Calculated properties

crystal & space group & system & method & remark & result \\
\hline
As$_4$Au$_4$Bi$_3$Pd$_4$SbSr$_4$ & I4mm & - & rVV10 & doubtful: it includes the strain energy of another functional's geometry & alloy formation enthalpy from the P4/nmm parent compounds SrPdAuAsSb and SrPdAuAsBi -2.029 meV atom⁻¹ \\
Ni2AgSn4 & R-3m & (10-11) surface, 10.9 Å film & HSE06 & - & calculated E$_g$ 0.0 eV \\
AlCV$_2$ MAX phase & - & point defect Zr$_\text{V}$, 1 in 16 & PBEsol & - & electronic DOS in a window of about ±0.4 eV centered on the Fermi energy 0.538 states/eV per atom \\
AgIn$_2$Sr(11$\bar{2}$0) surface & R$\bar{3}$m & 4.7 Å film & LDA & doubtful: it includes the strain energy of another functional's geometry & surface energy σ 0.8 J/m^2 \\